Q: What does MACE-MPA-0 (machine-learned potential) give for TiTaWPt (P4mm, #99)?
A: The shear modulus (Hill average) is 81.98 GPa, the Young's modulus (Hill average) is 218.3 GPa, the elastic constant C11 is 319.7 GPa, the elastic constant C12 is 170.6 GPa, the elastic constant C13 is 160.3 GPa and the elastic constant C33 is 320.3 GPa.

Q: What does MACE-MPA-0 (machine-learned potential) give for Li2KInCl6 (R-3, #148)?
A: The shear modulus (Hill average) is 7.77 GPa, the Young's modulus (Hill average) is 19.64 GPa, the Poisson's ratio (Hill average) is 0.265, the longitudinal speed of sound in a polycrystal is 3.264 km/s, the transverse speed of sound in a polycrystal is 1.847 km/s and the elastic Debye temperature is 202.0 K.

Q: What does PET-MAD-S 1.6 (machine-learned potential) give for MgZn2Se3 (Pmn2_1, #31)?
A: The shear modulus (Hill average) is 24.80 GPa, the Young's modulus (Hill average) is 64.79 GPa, the Poisson's ratio (Hill average) is 0.306, the longitudinal speed of sound in a polycrystal is 4.421 km/s, the transverse speed of sound in a polycrystal is 2.336 km/s and the elastic Debye temperature is 270.0 K.

Q: What does PET-MAD-S 1.6 (machine-learned potential) give for Y3AgAl3Ge2 (P-62m, #189)?
A: The shear modulus (Hill average) is 43.24 GPa, the Young's modulus (Hill average) is 109.4 GPa, the elastic constant C11 is 119.5 GPa, the elastic constant C12 is 58.11 GPa, the elastic constant C13 is 49.51 GPa and the elastic constant C33 is 146.9 GPa.

Q: What does PET-OMAD-S (machine-learned potential) give for RuPt2 (P-3m1, #164)?
A: The shear modulus (Hill average) is 111.3 GPa, the Young's modulus (Hill average) is 295.1 GPa, the elastic constant C11 is 443.8 GPa, the elastic constant C12 is 227.8 GPa, the elastic constant C13 is 179.0 GPa and the elastic constant C33 is 488.4 GPa.

Task: estimate the PET-OMat-S (machine-learned potential) result for Pt2AgCu5 (P4/mmm, #123).
Answer: shear modulus (Hill average) 49.61 GPa, Young's modulus (Hill average) 134.7 GPa, elastic constant C11 204.3 GPa, elastic constant C12 125.9 GPa, elastic constant C13 144.2 GPa and elastic constant C33 178.7 GPa

Task: estimate the PBEsol result for Ca4Mg2Sb3As (Cm).
Answer: shear modulus (Hill average) 22.79 GPa, Young's modulus (Hill average) 57.11 GPa, Poisson's ratio (Hill average) 0.253, longitudinal speed of sound in a polycrystal 4.250 km/s and transverse speed of sound in a polycrystal 2.444 km/s

Q: What does PET-MAD-S 1.6 (machine-learned potential) give for Bi2AsS (R-3m, #166) (remark: doubtful: it relaxed to a cell whose proportions differ from the given one's by over 8%)?
A: The shear modulus (Hill average) is 21.94 GPa, the Young's modulus (Hill average) is 59.06 GPa, the elastic constant C11 is 94.51 GPa, the elastic constant C12 is 44.75 GPa, the elastic constant C13 is 54.95 GPa and the elastic constant C33 is 77.08 GPa.

Task: estimate the PBEsol result for Ra2YPO6 (Fm-3m, #225).
Answer: shear modulus (Hill average) 90.46 GPa, Young's modulus (Hill average) 228.1 GPa, Poisson's ratio (Hill average) 0.261, longitudinal speed of sound in a polycrystal 5.772 km/s and transverse speed of sound in a polycrystal 3.284 km/s

Q: What does PBEsol give for YScF6 (Fm-3m)?
A: The shear modulus (Hill average) is 35.38 GPa, the Young's modulus (Hill average) is 93.34 GPa, the elastic constant C11 is 227.7 GPa, the elastic constant C12 is 15.19 GPa and the elastic constant C44 is 13.21 GPa.

Q: What does r²SCAN give for Sc2Pt2BiSb (P-4m2, #115)?
A: The shear modulus (Hill average) is 53.40 GPa, the Young's modulus (Hill average) is 139.0 GPa, the highest zone-centre vibration of the computed cell is 248.4 cm⁻¹, the energy of mixing from ScPtSb and ScPtBi in the F-43m structure is 1.777 meV/atom, the Poisson's ratio (Hill average) is 0.301 and the longitudinal speed of sound in a polycrystal is 4.299 km/s.

Task: estimate the r²SCAN result for Ag2CO3 (P2_1/m, #11) (at 12 GPa).
Answer: shear modulus (Hill average) 27.92 GPa, Young's modulus (Hill average) 78.65 GPa, Poisson's ratio (Hill average) 0.408, longitudinal speed of sound in a polycrystal 5.059 km/s and transverse speed of sound in a polycrystal 1.990 km/s

Task: estimate the PET-OMAD-S (machine-learned potential) result for BaMg4Ga2Al (P4/mmm, #123).
Answer: shear modulus (Hill average) 22.85 GPa, Young's modulus (Hill average) 56.85 GPa, elastic constant C11 66.68 GPa, elastic constant C12 19.36 GPa, elastic constant C13 24.83 GPa and elastic constant C33 61.60 GPa

Task: estimate the HSE06 result for Ta3Ni (Pm-3n, #223).
Answer: shear modulus (Hill average) 102.6 GPa, Young's modulus (Hill average) 265.6 GPa, elastic constant C11 432.3 GPa, elastic constant C12 106.8 GPa, elastic constant C44 74.68 GPa and highest zone-centre vibration of the computed cell 283.3 cm⁻¹

Task: estimate the PET-OMAD-S (machine-learned potential) result for CuPd2 (I4/mmm, #139).
Answer: shear modulus (Hill average) 50.81 GPa, Young's modulus (Hill average) 139.2 GPa, elastic constant C11 260.3 GPa, elastic constant C12 111.7 GPa, elastic constant C13 167.8 GPa and elastic constant C33 195.9 GPa

Task: estimate the PET-OMAD-S (machine-learned potential) result for Zr4GaZnC2 (P-6m2, #187).
Answer: shear modulus (Hill average) 61.56 GPa, Young's modulus (Hill average) 156.3 GPa, elastic constant C11 218.3 GPa, elastic constant C12 71.67 GPa, elastic constant C13 67.18 GPa and elastic constant C33 175.2 GPa

Q: What does SevenNet-0 (machine-learned potential) give for ScIrCoGa (F-43m, #216)?
A: The shear modulus (Hill average) is 24.31 GPa, the Young's modulus (Hill average) is 69.58 GPa, the elastic constant C11 is 182.3 GPa, the elastic constant C12 is 160.7 GPa, the elastic constant C44 is 41.46 GPa and the Poisson's ratio (Hill average) is 0.431.

Q: What does LDA give for Ge6S5Se (C2/m, #12)?
A: The shear modulus (Hill average) is 56.03 GPa, the Young's modulus (Hill average) is 134.3 GPa, the Poisson's ratio (Hill average) is 0.199, the longitudinal speed of sound in a polycrystal is 5.497 km/s, the transverse speed of sound in a polycrystal is 3.370 km/s and the elastic Debye temperature is 415.5 K.

Q: What does PET-OMat-S (machine-learned potential) give for TiRh2Ge2 (I4/mmm, #139)?
A: The shear modulus (Hill average) is 26.83 GPa, the Young's modulus (Hill average) is 75.91 GPa, the elastic constant C11 is 183.9 GPa, the elastic constant C12 is 122.0 GPa, the elastic constant C13 is 119.0 GPa and the elastic constant C33 is 256.3 GPa.

Task: estimate the PBEsol result for KNa2SbO4 (I-42m, #121).
Answer: shear modulus (Hill average) 16.38 GPa, Young's modulus (Hill average) 42.93 GPa, elastic constant C11 93.28 GPa, elastic constant C12 24.61 GPa and elastic constant C13 29.07 GPa

Q: What does PBEsol give for In2Ga2P3Sb (Amm2)?
A: The shear modulus (Hill average) is 33.71 GPa, the Young's modulus (Hill average) is 86.13 GPa, the Poisson's ratio (Hill average) is 0.278, the Vickers hardness (empirical estimate) is 5.090 GPa, the longitudinal speed of sound in a polycrystal is 4.725 km/s and the transverse speed of sound in a polycrystal is 2.622 km/s.

Task: estimate the PBEsol result for CsCaSbBr6 (P312, #149).
Answer: shear modulus (Hill average) 3.72 GPa, Young's modulus (Hill average) 10.03 GPa, elastic constant C11 20.38 GPa, elastic constant C12 12.27 GPa and elastic constant C13 8.27 GPa

Task: estimate the PET-MAD-S 1.6 (machine-learned potential) result for LaAuSb (P3m1, #156).
Answer: shear modulus (Hill average) 25.81 GPa, Young's modulus (Hill average) 67.58 GPa, elastic constant C11 116.1 GPa, elastic constant C12 53.38 GPa, elastic constant C13 41.11 GPa and elastic constant C33 61.86 GPa

Task: estimate the GFN1-xTB (tight binding) result for Al5P4As (Imm2, #44).
Answer: shear modulus (Hill average) 36.37 GPa, Young's modulus (Hill average) 92.87 GPa, Poisson's ratio (Hill average) 0.277, Vickers hardness (empirical estimate) 5.492 GPa, longitudinal speed of sound in a polycrystal 6.754 km/s and transverse speed of sound in a polycrystal 3.752 km/s

Task: estimate the SevenNet-l3i5+D3(BJ) (machine-learned potential) result for Mg5SSe4 (R3m).
Answer: shear modulus (Hill average) 15.33 GPa, Young's modulus (Hill average) 41.69 GPa, elastic constant C11 74.69 GPa, elastic constant C12 39.37 GPa, elastic constant C13 33.96 GPa and elastic constant C33 82.21 GPa

Q: What does PET-MAD-S 1.6 (machine-learned potential) give for Cu2CdI4 (I-42m, #121)?
A: The shear modulus (Hill average) is 9.71 GPa, the Young's modulus (Hill average) is 25.35 GPa, the elastic constant C11 is 30.02 GPa, the elastic constant C12 is 19.75 GPa, the elastic constant C13 is 17.14 GPa and the elastic constant C33 is 28.27 GPa.

Q: What does PET-OMat-S (machine-learned potential) give for NbMoSi2 (Imm2)?
A: The shear modulus (Hill average) is 65.95 GPa, the Young's modulus (Hill average) is 175.8 GPa, the Poisson's ratio (Hill average) is 0.333, the longitudinal speed of sound in a polycrystal is 6.447 km/s, the transverse speed of sound in a polycrystal is 3.229 km/s and the elastic Debye temperature is 427.2 K.

Q: What does PBEsol give for Hg4SSe3 (P-4m2, #115)?
A: The shear modulus (Hill average) is 14.47 GPa, the Young's modulus (Hill average) is 39.83 GPa, the elastic constant C11 is 78.82 GPa, the elastic constant C12 is 33.49 GPa, the elastic constant C13 is 48.21 GPa and the elastic constant C33 is 63.26 GPa.

Task: estimate the SevenNet-0 (machine-learned potential) result for Ba2LaFeO6 (Fm-3m, #225) (remark: not the ground state).
Answer: shear modulus (Hill average) 12.50 GPa, Young's modulus (Hill average) 35.98 GPa, elastic constant C11 104.2 GPa, elastic constant C12 95.59 GPa, elastic constant C44 24.52 GPa and Poisson's ratio (Hill average) 0.439

Task: estimate the rVV10 result for SiGe3S8 (P1, #1).
Answer: shear modulus (Hill average) 9.22 GPa, Young's modulus (Hill average) 23.79 GPa, highest zone-centre vibration of the computed cell 518.8 cm⁻¹, energy of mixing from SiS2 and GeS2 in the P21/c structure 0.853 meV/atom and Poisson's ratio (Hill average) 0.290

Task: estimate the PBEsol result for ZrZnGe2 (P4/nmm, #129).
Answer: shear modulus (Hill average) 70.81 GPa, Young's modulus (Hill average) 176.8 GPa, elastic constant C11 209.9 GPa, elastic constant C12 79.36 GPa, elastic constant C13 79.77 GPa and elastic constant C33 162.7 GPa

Q: What does PBEsol give for Ag2Te (P2_12_12_1, #19)?
A: The shear modulus (Hill average) is 17.22 GPa, the Young's modulus (Hill average) is 47.61 GPa, the Poisson's ratio (Hill average) is 0.383, the longitudinal speed of sound in a polycrystal is 3.239 km/s, the transverse speed of sound in a polycrystal is 1.413 km/s and the elastic Debye temperature is 169.5 K.
When Ag2Te (α, monoclinic, P21/c) is measured, the Debye temperature is 150 K (80 K).